Calculated properties

| Crystal | Case | Method | Remark | ²H QCC (C_Q) [MHz] | Quadrupole asymmetry parameter η |
|---|---|---|---|---|---|
| a-In–Ga–Zn–O with cation ratio In:Ga:Zn = 1:3:2 | H atom (of a hydroxyl; nearest O at 0.974 and 2.16 Å; its O has Zn at 1.96 Å (which has 5 O), Zn at 2.03 Å (4 O), In at 2.56 Å (4 O)) at interstitial H (charge -1; as a hydroxyl; nearest metals Zn at 2.4 Å, Zn at 2.4 Å, Zn at 2.4 Å, Ga at 2.6 Å and In at 2.7 Å) | LAK on r²SCAN geometries | such values missed their lab check, which had only other elements; a learned potential made the glass; metals trap two of the electrons, and in HSE06 such forms are almost never as stable as charge +1; includes a lasting rearrangement of the glass | 0.265 | 0.03 |
| low-density a-InGaZnO4 (ρ = 5.24 g/cm³) | H atom (neighbours Zn at 1.62 Å (which has 2 O), Zn at 1.69 Å (3 O); nearest O at 2.60 and 2.69 Å) at an O vacancy with one H 2.4 Å away (charge -1; as H on metal; the missing O was bonded to 1 Ga and 2 Zn; the metals nearest to the vacant site are Zn at 1.5 Å, Ga at 1.6 Å, Zn at 1.6 Å, Zn at 3.5 Å and Ga at 3.6 Å) | HSE06 on r²SCAN geometries | such values missed their lab check, which had only other elements; a learned potential made the glass; metals trap two of the electrons, and in HSE06 such forms are almost never as stable as charge +1 | 0.082 | 0.19 |
| a-In–Ga–Zn–O with cation ratio In:Ga:Zn = 3:1:1 | H atom (neighbours Ga at 1.66 Å (which has 4 O), In at 1.99 Å (4 O); nearest O at 2.56 and 2.69 Å) at an O vacancy holding one H (charge +1; as H on metal; the missing O was bonded to 2 In and 1 Ga; nearest metals Ga at 1.8 Å, In at 2.1 Å, In at 2.6 Å, In at 3.2 Å and In at 3.7 Å) | DFT (r2SCAN) | such values missed their lab check, which had only other elements; a learned potential made the glass | 0.055 | 0.53 |
| amorphous In-Ga-O with In:Ga = 1:5 | H atom (of a hydroxyl; nearest O at 0.989 and 1.79 Å; its O has Ga at 1.86 Å (which has 4 O), In at 2.32 Å (4 O)) at interstitial H (charge -1; as a hydroxyl; nearest metals Ga at 2.4 Å, In at 2.6 Å, Ga at 2.7 Å, Ga at 2.9 Å and Ga at 2.9 Å) | HSE06 on r²SCAN geometries | such values missed their lab check, which had only other elements; a learned potential made the glass; metals trap two of the electrons, and in HSE06 such forms are almost never as stable as charge +1 | 0.221 | 0.13 |
| amorphous In-Zn oxide (In:Zn = 1:3) | H atom (of a hydroxyl; nearest O at 0.997 and 1.66 Å; its O has Zn at 2.01 Å (which has 4 O), In at 2.10 Å (5 O), In at 2.54 Å (6 O)) at interstitial H (charge +1; as a hydroxyl; nearest metals Zn at 2.3 Å, Zn at 2.5 Å, In at 2.8 Å, In at 2.8 Å and In at 3.0 Å) | LAK on r²SCAN geometries | such values missed their lab check, which had only other elements; a learned potential made the glass; includes a lasting rearrangement of the glass | 0.202 | 0.05 |
| amorphous Ga-Zn-O with Ga:Zn = 1:1 | H atom (of a hydroxyl; nearest O at 0.996 and 1.58 Å; its O has Zn at 2.00 Å (which has 5 O), Zn at 2.03 Å (4 O), Zn at 2.04 Å (3 O)) at interstitial H (charge -1; as a hydroxyl; nearest metals Zn at 2.2 Å, Ga at 2.5 Å, Zn at 2.5 Å, Zn at 2.7 Å and Ga at 3.0 Å) | HSE06 on r²SCAN geometries | such values missed their lab check, which had only other elements; a learned potential made the glass; metals trap two of the electrons | 0.203 | 0.10 |
| amorphous In-Ga-O with In:Ga = 3:1 | H atom (of a hydroxyl; nearest O at 0.970 and 2.29 Å; its O has In at 2.21 Å (which has 5 O), In at 2.24 Å (6 O), In at 2.25 Å (6 O)) at an O vacancy holding two H (charge +2; as one H on metal and a hydroxyl; the missing O was bonded to 3 In and 1 Ga; nearest metals In at 2.1 Å, Ga at 2.2 Å, In at 2.2 Å, In at 2.5 Å and In at 3.4 Å) | LAK on r²SCAN geometries | such values missed their lab check, which had only other elements; a learned potential made the glass | 0.290 | 0.03 |
| a-In–Ga–Zn–O with cation ratio In:Ga:Zn = 1:4:1 | H atom (neighbours Ga at 1.58 Å (which has 3 O), Ga at 2.11 Å (4 O); nearest O at 2.52 and 2.59 Å) at an O vacancy holding one H (charge +1; as H on metal; the missing O was bonded to 2 Ga and 1 Zn; nearest metals Ga at 1.7 Å, Ga at 2.2 Å, Zn at 2.7 Å, Ga at 2.9 Å and Ga at 3.5 Å) | LAK on r²SCAN geometries | such values missed their lab check, which had only other elements; a learned potential made the glass | 0.083 | 0.08 |
| amorphous In-Zn oxide (In:Zn = 2:1) | H atom (of a hydroxyl; nearest O at 1.012 and 1.61 Å; its O has In at 2.19 Å (which has 6 O), In at 2.22 Å (6 O), In at 2.25 Å (6 O)) at interstitial H (charge +1; as a hydroxyl; nearest metals In at 2.6 Å, In at 2.7 Å, In at 2.8 Å, In at 2.9 Å and In at 3.0 Å) | HSE06 on r²SCAN geometries | such values missed their lab check, which had only other elements; a learned potential made the glass | 0.165 | 0.06 |
| amorphous Ga-Zn oxide (Ga:Zn = 1:2) | H atom (of a hydroxyl; nearest O at 0.981 and 1.87 Å; its O has Zn at 2.00 Å (which has 4 O), Zn at 2.05 Å (4 O), Zn at 2.34 Å (5 O)) at interstitial H (charge +1; as a hydroxyl; nearest metals Zn at 2.3 Å, Zn at 2.4 Å, Ga at 2.6 Å, Zn at 2.7 Å and Zn at 3.1 Å) | DFT (r2SCAN) | such values missed their lab check, which had only other elements; a learned potential made the glass; includes a lasting rearrangement of the glass | 0.246 | 0.03 |
| amorphous In-Ga-O with In:Ga = 2:1 | H atom (neighbours Ga at 1.58 Å (which has 3 O), In at 2.28 Å (5 O); nearest O at 2.49 and 2.68 Å) at interstitial H (charge -1; as H on metal; nearest metals Ga at 1.6 Å, In at 2.3 Å, In at 2.9 Å, In at 3.5 Å and In at 3.6 Å) | DFT (r2SCAN) | such values missed their lab check, which had only other elements; a learned potential made the glass; usually not the lowest form at this charge; includes a lasting rearrangement of the glass | 0.068 | 0.18 |
| a-In–Ga–Zn–O with cation ratio In:Ga:Zn = 5:1:6 | H atom (of a hydroxyl; nearest O at 0.996 and 1.68 Å; its O has In at 2.24 Å (which has 6 O), In at 2.28 Å (6 O), In at 2.34 Å (6 O)) at interstitial H (charge +1; as a hydroxyl; nearest metals Zn at 2.4 Å, In at 2.5 Å, In at 2.6 Å, In at 2.7 Å and In at 3.0 Å) | HSE06 on r²SCAN geometries | such values missed their lab check, which had only other elements; a learned potential made the glass; the structure isn't a minimum in HSE06 | 0.202 | 0.01 |
| amorphous In-Ga-O with In:Ga = 1:2 | H atom (of a hydroxyl; nearest O at 0.979 and 2.08 Å; its O has Ga at 1.96 Å (which has 5 O), In at 2.18 Å (6 O), In at 2.60 Å (4 O)) at interstitial H (charge -1; as a hydroxyl; nearest metals Ga at 2.5 Å, In at 2.7 Å, Ga at 3.1 Å, In at 3.2 Å and Ga at 3.2 Å) | DFT (r2SCAN) | such values missed their lab check, which had only other elements; a learned potential made the glass; the structure isn't a minimum in HSE06; metals trap two of the electrons, and in HSE06 such forms are almost never as stable as charge +1; includes a lasting rearrangement of the glass | 0.255 | 0.06 |
| amorphous In-Zn-O with In:Zn = 1:1 | H atom (of a hydroxyl; nearest O at 0.978 and 1.98 Å; its O has In at 2.16 Å (which has 6 O), In at 2.22 Å (5 O)) at interstitial H (charge -1; as a hydroxyl; nearest metals Zn at 2.5 Å, In at 2.6 Å, In at 2.8 Å, Zn at 2.8 Å and In at 3.5 Å) | DFT (r2SCAN) | such values missed their lab check, which had only other elements; a learned potential made the glass; it may ionize in a larger cell; metals trap two of the electrons, and in HSE06 such forms are almost never as stable as charge +1; includes a lasting rearrangement of the glass | 0.257 | 0.03 |
| a-In–Ga–Zn–O with cation ratio In:Ga:Zn = 4:1:1 | H atom (neighbours Zn at 1.73 Å (which has 4 O), Ga at 1.74 Å (4 O); nearest O at 2.52 and 2.57 Å) at an O vacancy with one H 3.6 Å away (charge -1; as H on metal; the missing O was bonded to 2 In, 1 Ga and 1 Zn; the metals nearest to the vacant site are Zn at 1.8 Å, In at 1.8 Å, Zn at 2.5 Å, In at 2.7 Å and In at 3.5 Å) | HSE06 on r²SCAN geometries | such values missed their lab check, which had only other elements; a learned potential made the glass; it may ionize in a larger cell; metals trap two of the electrons, and in HSE06 such forms are almost never as stable as charge +1 | 0.054 | 0.31 |
| amorphous Ga-Zn oxide (Ga:Zn = 2:1) | H atom (of a hydroxyl; nearest O at 1.000 and 1.60 Å; its O has Ga at 1.90 Å (which has 4 O), Zn at 2.11 Å (5 O), Zn at 2.14 Å (5 O)) at interstitial H (charge +1; as a hydroxyl; nearest metals Ga at 2.3 Å, Zn at 2.4 Å, Ga at 2.5 Å, Ga at 2.5 Å and Zn at 2.6 Å) | HSE06 on r²SCAN geometries | such values missed their lab check, which had only other elements; a learned potential made the glass | 0.187 | 0.13 |
| amorphous In-Ga-O with In:Ga = 1:1 | H atom (neighbours In at 1.76 Å (which has 5 O); nearest O at 2.65 and 2.67 Å) at interstitial H (charge -1; as H on metal; nearest metals In at 1.8 Å, Ga at 2.9 Å, Ga at 3.0 Å, Ga at 3.2 Å and Ga at 3.3 Å) | DFT (r2SCAN) | such values missed their lab check, which had only other elements; a learned potential made the glass; usually not the lowest form at this charge | 0.055 | 0.10 |
| a-Ga2O3 | H atom (neighbours Ga at 1.78 Å (which has 4 O), Ga at 1.78 Å (4 O); nearest O at 2.57 and 2.58 Å) at an O vacancy holding one H (charge +1; as H on metal; the missing O was bonded to 3 Ga; nearest metals Ga at 1.8 Å, Ga at 2.2 Å, Ga at 2.3 Å, Ga at 3.1 Å and Ga at 3.6 Å) | HSE06 on r²SCAN geometries | such values missed their lab check, which had only other elements; a learned potential made the glass | 0.068 | 0.18 |
| amorphous Ga-Zn oxide (Ga:Zn = 5:1) | H atom (neighbours Ga at 1.61 Å (which has 3 O), Zn at 1.73 Å (3 O); nearest O at 2.39 and 2.66 Å) at an O vacancy holding two H (charge 0; as two H on metals; the missing O was bonded to 2 Ga and 1 Zn; nearest metals Ga at 1.7 Å, Ga at 1.9 Å, Zn at 2.0 Å, Ga at 3.0 Å and Ga at 3.2 Å) | DFT (r2SCAN) | such values missed their lab check, which had only other elements; a learned potential made the glass | 0.100 | 0.04 |
| a-In–Ga–Zn–O with cation ratio In:Ga:Zn = 1:1:2 | H atom (of a hydroxyl; nearest O at 0.982 and 1.79 Å; its O has Zn at 1.97 Å (which has 4 O), Zn at 2.00 Å (4 O), Zn at 2.38 Å (4 O)) at interstitial H (charge +1; as a hydroxyl; nearest metals Zn at 2.3 Å, Zn at 2.4 Å, Ga at 2.8 Å, Zn at 3.1 Å and Ga at 3.2 Å) | HSE06 on r²SCAN geometries | such values missed their lab check, which had only other elements; a learned potential made the glass | 0.247 | 0.11 |
| amorphous In-Ga-Zn oxide (In:Ga:Zn = 2:1:3) | H atom (neighbours In at 1.86 Å (which has 5 O); nearest O at 2.40 and 2.54 Å) at interstitial H (charge -1; as H on metal; nearest metals In at 1.9 Å, In at 2.5 Å, In at 2.5 Å, Zn at 2.5 Å and Ga at 2.7 Å) | LAK on r²SCAN geometries | such values missed their lab check, which had only other elements; a learned potential made the glass; usually not the lowest form at this charge | 0.036 | 0.29 |
| a-In–Ga–Zn–O with cation ratio In:Ga:Zn = 2:1:1 | H atom (neighbours Zn at 1.70 Å (which has 3 O), In at 1.85 Å (4 O), In at 2.26 Å (4 O); nearest O at 2.37 and 2.48 Å) at an O vacancy holding one H (charge -1; as H on metal; the missing O was bonded to 3 In and 1 Zn; nearest metals Zn at 1.7 Å, In at 1.9 Å, In at 2.0 Å, In at 2.4 Å and Ga at 3.7 Å) | HSE06 on r²SCAN geometries | such values missed their lab check, which had only other elements; a learned potential made the glass; it may ionize in a larger cell; metals trap two of the electrons, and in HSE06 such forms are almost never as stable as charge +1 | 0.062 | 0.33 |
| amorphous In-Ga-Zn oxide (In:Ga:Zn = 1:2:1) | H atom (neighbours Ga at 1.60 Å (which has 3 O), Zn at 1.99 Å (4 O); nearest O at 2.63 and 2.73 Å) at an O vacancy holding one H (charge +1; as H on metal; the missing O was bonded to 2 Ga and 1 Zn; nearest metals Ga at 1.7 Å, Zn at 2.2 Å, Ga at 2.9 Å, Ga at 3.0 Å and Zn at 3.3 Å) | DFT (r2SCAN) | such values missed their lab check, which had only other elements; a learned potential made the glass; includes a lasting rearrangement of the glass | 0.075 | 0.10 |
| a-In–Ga–Zn–O with cation ratio In:Ga:Zn = 3:1:2 | H atom (of a hydroxyl; nearest O at 0.973 and 2.11 Å; its O has Zn at 1.92 Å (which has 4 O), Zn at 2.03 Å (5 O), Zn at 2.15 Å (4 O)) at interstitial H (charge +1; as a hydroxyl; nearest metals Zn at 2.4 Å, Zn at 2.5 Å, Zn at 2.7 Å, Zn at 2.8 Å and Ga at 3.1 Å) | HSE06 on r²SCAN geometries | such values missed their lab check, which had only other elements; a learned potential made the glass | 0.277 | 0.04 |
| a-In–Ga–Zn–O with cation ratio In:Ga:Zn = 2:3:1 | H atom (neighbours Ga at 1.59 Å (which has 3 O); nearest O at 2.53 and 2.59 Å) at an O vacancy holding two H (charge +2; as one H on metal and a hydroxyl; the missing O was bonded to 1 In and 2 Ga; nearest metals Ga at 1.8 Å, In at 2.2 Å, Ga at 2.5 Å, Ga at 3.4 Å and Ga at 3.8 Å) | HSE06 on r²SCAN geometries | such values missed their lab check, which had only other elements; a learned potential made the glass | 0.066 | 0.18 |
| amorphous In-Zn-O with In:Zn = 1:2 | H atom (of a hydroxyl; nearest O at 1.016 and 1.61 Å; its O has Zn at 1.88 Å (which has 4 O), In at 2.13 Å (5 O)) at interstitial H (charge +1; as a hydroxyl; nearest metals Zn at 2.3 Å, In at 2.7 Å, Zn at 2.8 Å, In at 2.9 Å and Zn at 3.0 Å) | HSE06 on r²SCAN geometries | such values missed their lab check, which had only other elements; a learned potential made the glass; includes a lasting rearrangement of the glass | 0.158 | 0.08 |
| amorphous In2O3 | H atom (of a hydroxyl; nearest O at 0.969 and 2.34 Å; its O has In at 2.35 Å (which has 7 O), In at 2.43 Å (5 O), In at 2.46 Å (5 O)) at interstitial H (charge -1; as a hydroxyl; nearest metals In at 2.6 Å, In at 2.7 Å, In at 2.8 Å, In at 2.8 Å and In at 2.9 Å) | LAK on r²SCAN geometries | such values missed their lab check, which had only other elements; a learned potential made the glass; metals trap two of the electrons, and in HSE06 such forms are almost never as stable as charge +1; includes a lasting rearrangement of the glass | 0.298 | 0.03 |